DFT results

We ran r²SCAN on the cesium palladium hydride Cs2PdH6 (No. 225) and found that its incompressibility is 13 GPa.

When the praseodymium titanium germanide PrTiGe (No. 129) is calculated with LDA, the shear modulus is 11 GPa and the modulus of elasticity in tension is 31 GPa.

We ran r²SCAN on a (0001)-oriented surface of TiTa2Fe8Al intermetallic (No. 156) and found that its E_surf is 2.26 J/m2.

We ran r²SCAN on the chromium titanium selenide Cr2TiSe4 (No. 8) and found that its maximum local magnetic moment is 3.48 μ_B, its magnetisation μ0M is 0.66 T, its Fermi-level spin polarization magnitude is 100 % and its energy by which FM order is favored over the best competing order is 24 meV per magnetic atom.